First-principles data

an In dangling bond (backed by two As and one O) with added H near the interface of Al2O3 on In-terminated InAs(001), 0.5 Å into the InAs from interface 2, the lower cation-terminated (001) face of InAs against Al2O3
functional: HSE06
remark: one site in one model; a nearby site is lower; a lower state of another sort isn't counted; a lower structure may be missing; not checked against measurements
energy cost of removing the bound H as a free atom with the Fermi energy at the valence band edge Ev of InAs: 1.39 eV
H binding energy relative to the gas-phase atom (positive when bound, EF midway between the VBM and CBM of InAs): 1.51 eV
binding energy relative to an isolated H atom with the Fermi level at the conduction band minimum of InAs (positive = bound): 1.63 eV

V_O–H pair near the orthorhombic Hf0.5Zr0.5O2(100)/amorphous SiO2 heterointerface, at a depth of 5.7 Å in amorphous SiO2 from interface 1
functional: r2SCAN
remark: one site in one model; includes a wider rearrangement of the stack; the passivant doesn't stay bonded at the defect; not checked against measurements
binding energy (positive if bound) relative to a free H atom (Fermi level at the VBM of orthorhombic Hf0.5Zr0.5O2): 3.39 eV